Computed values

Pd (001) on top of thortveitite-structured Y2Si2O7 (111) | r2SCAN+rVV10 with HSE06 band edges | φBn: 3.22 eV
Ca3Ti on amorphous HfO2 | r2SCAN with HSE06 band edges (remark: a learned potential made the glass; doubtful) | φBp: 4.64 eV
P63/mmc PtSn(10-11) on P21/m Pt6Si5(001) | r2SCAN+rVV10 | W_sep: 2.68 J m-2 | shortest distance across the interface: 2.37 angstrom | contact potential difference Φ(PtSn) − Φ(Pt6Si5): -0.306 eV
C2/c Ta2O5(111) on R-3m BaNiF6(10-10) | r2SCAN+rVV10 | W_sep: 0.759 J m-2 | shortest distance across the interface: 2.18 angstrom | interface dipole potential: 0.164 eV
a-Si0.8Ba0.2O1.8 deposited on GaN | r2SCAN (remark: a learned potential made the glass) | insulator density: 2.91 g/cm³ | optical permittivity of the dielectric: 2.31
SrZrO3/BaSnO3 on SrZrO3(001) | a dielectric-dependent hybrid + spin-orbit coupling (remark: this method failed a lab check: barrier for electrons) | electron barrier from SrZrO3 into BaSnO3: -2.81 eV
WSSe/SnSe2 bilayer | r2SCAN+rVV10 with HSE06 band edges (remark: unreliable, as it has next to no gap; this method failed a lab check: barrier for holes) | hole barrier from SnSe2 into WSSe: -1.25 eV
Fm-3m Pt(111) on P42/nmc ZrO2(101) | r2SCAN+rVV10 with HSE06 band edges (remark: this method failed a lab check: a barrier's change between two metals on one substrate) | φBn: 2.63 eV | φBp: 3.07 eV
GeSb2Te4 (0001) [R-3m] deposited on BaTiF6 (11-20) [R-3m] | r2SCAN+rVV10 | W_sep: 0.193 J m-2 | shortest distance across the interface: 3.13 angstrom | interface dipole potential: -0.157 eV
SmSI (0001) [R-3m] deposited on BAs (111)B [F-43m] | r2SCAN+rVV10 | W_sep: 0.173 J m-2 | shortest distance across the interface: 3.75 angstrom
MgBe2N2 (0001) [P-3m1] covered by Cs2PtC2 (10-10) [P-3m1] | r2SCAN+rVV10 with HSE06 band edges | hole barrier from Cs2PtC2 into MgBe2N2: 2.92 eV | electron barrier from MgBe2N2 into Cs2PtC2: -0.992 eV
P63/mmc VP(10-10) on P63mc CdS(11-20) | r2SCAN+rVV10 (remark: this method failed a lab check: work of separation) | W_sep: 0.759 J m-2
LaN (100) [Fm-3m] deposited on SiGe (110) [F-43m], coincidence cell 2 | r2SCAN+rVV10 | W_sep: 1.31 J m-2 | shortest distance across the interface: 1.76 angstrom | interface dipole potential: -2.53 eV
Fm-3m NaH(100) on Pm-3m BaSnO3(100) | r2SCAN+rVV10 | W_sep: 1.41 J m-2 | shortest distance across the interface: 1.79 angstrom | interface dipole potential: -0.155 eV
Na6ZnBr8 (space group Fm-3m) | r2SCAN | work of adhesion Wad on Ag(111) (r2SCAN): 0.19 J m-2 | Wad/W_coh with Ag(111) (r2SCAN): 0.10
PbO/BiITe bilayer | r2SCAN+rVV10 with HSE06 band edges | electron barrier from BiITe into PbO: 2.69 eV
PtGeSe (010) [Pca21] deposited on PbTiO3 (210) [P4mm] | r2SCAN+rVV10 | shortest distance across the interface: 2.18 angstrom | interface dipole potential: 0.418 eV
Au(111) on ZrO2(110) (polar orthorhombic hafnia structure) | r2SCAN+rVV10 (remark: this method failed a lab check: a work of adhesion's change between two substrates) | W_sep: 1.00 J m-2 | min(W_sep, 2γ_metal): 0.996 J m-2 | θc: 101 °
MnPd (101) [P4/mmm] deposited on Ru (10-11) [P63/mmc], coincidence cell 2 | r2SCAN+rVV10 | W_sep: 4.20 J m-2 | shortest distance across the interface: 2.49 angstrom | contact potential difference Φ(MnPd) − Φ(Ru): -0.288 eV
Al2O3 (100) [C2/m] deposited on CoAsS (010) [Pca21] | r2SCAN+rVV10 | W_sep: 0.405 J m-2 | shortest distance across the interface: 2.84 angstrom | interface dipole potential: 0.254 eV
a-HfSiO4 covered by TlW | r2SCAN (remark: a learned potential made the glass; this method failed a lab check: effective work function on HfO₂) | effective work function: 4.08 eV
P-31m SrSb2O6(10-12) on C2/c BiVO4(010) | r2SCAN+rVV10 with HSE06 band edges | hole barrier from SrSb2O6 into BiVO4: -0.832 eV | electron barrier from BiVO4 into SrSb2O6: 0.884 eV
Fm-3m PbS(100) on P63mc BeO(10-10) | r2SCAN+rVV10 with HSE06 band edges | hole barrier from PbS into BeO: 3.66 eV | electron barrier from BeO into PbS: -5.49 eV
PaAs2 (001) [P4/nmm] deposited on SrBi2Ta2O9 (100) [Cmc21] | r2SCAN+rVV10 | shortest distance across the interface: 2.04 angstrom | interface dipole potential: 2.42 eV